bcc Mo Σ23 asymmetric GB (40.5°, (5 -14 3)/(-5 -13 6)) with an interstitial O atom, site ranked 8 of 86 from the most stable by a learned potential, 0.66 solute atoms per nm² by r2SCAN -> shortest O-Mo distance 1.99 Å, Bader charge of the O solute -1.24 e, Voronoi volume of the O solute 12.2 Å³
adsorbed Ru monomer on Co(0001) stretched biaxially by 3% by transition-state theory on r²SCAN+rVV10 with RPBE's prefactor (remark: not checked against measurements; only a scale, as the barrier is under 3 kT) -> rate per path of hopping in the easiest direction (25 °C) 1.1e+11 s⁻¹, rate per path of hopping in the easiest direction (100 °C) 2e+11 s⁻¹, rate per path of hopping in the easiest direction (250 °C) 3.9e+11 s⁻¹, rate per path of hopping in the easiest direction (400 °C) 5.7e+11 s⁻¹
NH<sub>2</sub>/H-terminated Si(100)-(2×1) (one of each per dimer, all NH<sub>2</sub> on the same side of the dimer row), reaction C4H9S* → C4H8 + SH* at a full inhibitor layer of butanethiol (bound by BuSH + NH2* → C4H9S* + NH3; 3.4 per nm²), 1.18 nm² cell by transition-state theory on optB88-vdW//r²SCAN+rVV10 (remark: r2SCAN+rVV10 missed its lab check on layers' densities and losses) -> log10 of the net rate per site in s⁻¹, ignoring competing reactions (150 °C) -11.7, log10 of the net rate per site in s⁻¹, ignoring competing reactions (250 °C) -6.7, log10 of the net rate per site in s⁻¹, ignoring competing reactions (350 °C) -3.2, log10 of the net rate per site in s⁻¹, ignoring competing reactions (450 °C) -0.7
Cl-precovered Rh(111) (3.0 Cl per nm²) with adsorbed RhCl(CO)<sub>2</sub>, 1.01 nm² cell by r²SCAN+rVV10//rev-vdW-DF2 (remark: the same calculation in rev-vdW-DF2 missed its lab check on clean surfaces; the slab's lower magnetic state isn't used) -> adsorption energy (negative if bound) -3.96 eV, change in adsorption energy from the clean surface (positive if weaker) 0.18 eV
gas-phase dissociative electron attachment e⁻ + P(iPr)Cl2 → PCl2 + iPr⁻ by B2GP-PLYP-D3(BJ)//ωB97X-D3(BJ) (remark: not checked against measurements) -> thermochemical threshold energy at 0 K 3.11 eV
rutile TiO2 with 1 Hf for Ti in 8 formula units, (110) film clamped to the lattice of RuO2, space group P1, the ideal rutile cell's axes a ≤ b by PBEsol (remark: not checked against measurements; for one orientation of the dopants) -> lattice constant a 4.529 Å, lattice constant b 4.529 Å, lattice constant c 3.094 Å, volume per formula unit 31.73 Å³, largest deviation of a cell angle from 90° 0.9 degrees
Si vacancy near the interface of SiO<sub>2</sub> on the (0001) and (000-1) faces of 4H-SiC, 6.4 Å into the 4H-SiC from interface 2, the C face, (000-1), of 4H-SiC against SiO2, at a site bonded to 4 C by HSE06 (remark: one site in one model; this method missed its lab check) -> vertical level above valence band of 4H-SiC (charge -1 to -2) 2.72 eV, relaxation energy after the vertical transition (charge -1 to -2) 0.32 eV, vertical level above valence band of 4H-SiC (charge -2 to -1) 2.06 eV, relaxation energy after the vertical transition (charge -2 to -1) 0.34 eV, mass-weighted displacement ΔQ between the charge states (-1/-2) 0.8 amu^½ Å
a-InGaO (In:Ga = 2:1), O atom (bonded to 3 In and 1 Ga; 3.25 Å from the defect) at interstitial H (charge -1; as H on metal; nearest metals In at 1.8 Å, In at 2.2 Å, Ga at 2.3 Å, In at 2.6 Å and Ga at 3.5 Å) by LAK on r²SCAN geometries (remark: such values missed their lab check; a learned potential made the glass; usually not the lowest form at this charge) -> quadrupole coupling C_Q of ¹⁷O -2.10 MHz
gas-phase dissociative ionization e⁻ + BMe3 → BMe2⁺ + CH3 + 2 e⁻ by r²SCAN-D4//ωB97X-D3(BJ) (remark: not checked against measurements) -> thermochemical threshold energy at 0 K 10.18 eV
reaction cyclo[CH(SiCl3)CHCHCHCH]* → cyclo[CH(SiCl2)CHCHCHCH]* + Cl* on Ni/Si-terminated NiSi(010) (axes b < a < c) by rev-vdW-DF2 (remark: this method missed its lab check) -> activation barrier from the adsorbed reactant 1.42 eV, energy of the transition state relative to the gas-phase reactant -0.88 eV
clean Cu(111), reaction [C4H9S]* + Hf(NEtMe)4 → NEtMe* + [C4H9S]Hf(NEtMe)3* (Hf(NEtMe)4 = tetrakis(ethylmethylamido)hafnium) at a full inhibitor layer of butanethiol (bound by BuSH → C4H9S* + ½ H2; 6.1 per nm²), less one molecule per cell,, 1.48 nm² cell by r²SCAN+rVV10 (remark: a surface atom is drawn up, over an unknown barrier; an inhibitor lifts off the surface, over an unknown barrier; an unconfirmed saddle) -> reacting Hf-S distance at the transition state 2.75 Å, reacting Hf-N distance at the transition state 3.02 Å, reacting N-Cu distance at the transition state 1.83 Å, reacting S-Cu distance at the transition state 2.12 Å
wurtzite GaN with Lu on 50% of the cation sites, stress-free, one quasi-random Ga24Lu24N48 cell by PBEsol (remark: not checked against measurements) -> lattice constant a 3.469 Å, lattice constant c 5.219 Å